Computed values

| Crystal | Space group | Case | Theory | Remark | Result | expt. |
|---|---|---|---|---|---|---|
| trigonal Mg₂PBr | #156 | - | DFT (PBE) | - | volume per atom 23.4 Å3/atom | - |
| orthorhombic TaNb₃N₄ | #25 | under uniaxial strain of +3% in the [010] direction | DFT (PBE) | doubtful | direction-averaged hole mass mh (harmonic mean) 0.203 m0 | - |
| SnZnS2 | Pm | - | rVV10 | - | a 4.439 angstrom; lattice parameter b 3.936 angstrom; lattice parameter c 6.123 angstrom; ρ 3.967 g/cm3; mean nearest-neighbour distance 2.395 angstrom; lattice angle β of the conventional cell 103.8 degrees | - |
| cubic W₆PtAl | #200 | - | DFT (PBEsol) | - | DOS near EF (about ±0.2 eV) 0.376 states/eV per atom | - |
| GaSe | - | two-dimensional structure, uniaxially strained by +1% along a shortest lattice vector | PBE+D3 | - | IP 5.69 eV | - |
| CdHgZnS3 | P3m1 | - | HSE06 hybrid DFT | - | calculated smallest direct gap 1.155 eV | - |
| tetragonal ZrO₂ | - | - | DFT (PBE) | - | CBM effective mass 0.82 m0 | - |
| NaLiS2 | P3m1 | - | DFT (PBEsol) | - | ρ 2.045 g/cm3; mean nearest-neighbour distance 2.436 angstrom; a 4.182 angstrom; lattice parameter c 20.16 angstrom | - |
| Ta5Nb5Si6 | I-4 | +0.8% biaxial strain in the (001) plane | MACE-MPA-0 (machine-learned potential) | - | elastic strain energy 2.623 meV atom⁻¹; average of the two in-plane principal stresses (tension taken as positive) 3.246 GPa | - |
| Mg2InVO6 | Cc | +3% biaxial strain in the (001) plane | r2SCAN meta-GGA | - | maximum first-shell O–neighbour separation r_max 2.160 angstrom; εzz (z normal to the (001) plane) -3.219 % | - |
| trigonal GeSi₂ | #164 | +1.2% equibiaxial strain in (0001) | GW (G₀W₀@PBE) | - | calculated smallest direct gap 1.461 eV | - |
| rhombohedral InAl₃P₂As₂ | #160 | -2.25% equibiaxial strain in (0001) | DFT (PBEsol) | - | direction-averaged hole mass mh (harmonic mean) 0.281 m0; elastic strain energy 12.00 meV atom⁻¹; average of the two in-plane principal stresses (tension taken as positive) -3.814 GPa | - |
| B2 WMo | - | - | vdW-DF-C09 | - | DOS near EF (about ±0.2 eV) 0.514 states/eV per atom; mean Fermi velocity ⟨vF⟩ 6.444 10⁵ m/s; G_VRH 145.9 GPa; VRH-averaged elastic modulus E 378.0 GPa; elastic stiffness c11 531.6 GPa; elastic stiffness c12 196.8 GPa | - |
| tetragonal PtZnSeTe | #123 | - | DFT-LDA | - | DOS near EF (about ±0.2 eV) 0.355 states/eV per atom; mean Fermi velocity ⟨vF⟩ 9.436 10⁵ m/s | - |
| MoSe₂ | - | two-dimensional structure, +0.5% in-plane biaxial strain | revPBE | - | softest optical mode frequency at q = 0 (negative if unstable) 153.9 1/cm | - |
| Si-I | - | - | HSE06 hybrid DFT | - | calculated smallest direct gap 3.342 eV | smallest direct gap 3.4 eV (diamond, approximate) |